low-density a-InGaZnO4 model with ρ = 5.24 g·cm⁻³, O atom (bonded to 3 In and 1 Zn; 3.89 Å from the defect) at an O vacancy (charge +2; the missing O was bonded to 1 In, 1 Ga and 1 Zn; nearest metals In at 2.6 Å, Zn at 2.9 Å and Zn at 3.4 Å) / HSE06 on r²SCAN geometries (remark: such values missed their lab check; a learned potential made the glass; includes a lasting rearrangement of the glass) / nuclear quadrupole coupling constant C_Q of ¹⁷O: 4.58 MHz
F-precovered Mo(110) (7.1 F per nm²) with adsorbed SiH3, surface cell area 1.12 nm² / rev-vdW-DF2 (remark: the layer rearranges into a higher form than its reference, and a lower one may exist; an adsorbed state may be short-lived) / Bader net charge Q_ads: -0.46 e / change in work function due to adsorption: -0.25 eV / ω_max of the adsorbate (harmonic): 2143 cm⁻¹